DFT results

According to r²SCAN, potassium zinc indium oxide (KZn3InO5) (R3m) has a compression modulus of 125 GPa.
According to r2SCAN+rVV10, Mg1 N2 S1 Sm1 (P4/nmm) has a compression modulus of 46 GPa.
At the r²SCAN level, the Y-Pd-Pt-Al compound Y3Pd2PtAl3 (P-62m) (non-spin-polarized) shows a compression modulus of 105 GPa.
At the r²SCAN level, Bi2 Cl1 Gd1 O4 (P4/mmm) shows a compression modulus of 76 GPa.
At the r2SCAN+rVV10 level, strontium palladium oxide (Sr2PdO3) (Immm) shows a compression modulus of 114 GPa.
At the r²SCAN level, rubidium zinc aluminum fluoride (RbZnAlF6) (Imma) shows a compression modulus of 61 GPa.
According to r²SCAN, In2 O12 Te1 Ti3 (C2) has a compression modulus of 175 GPa.
According to r²SCAN, ordered Na0.5Li0.5PtZn2 (P4/mmm) has a compression modulus of 107 GPa.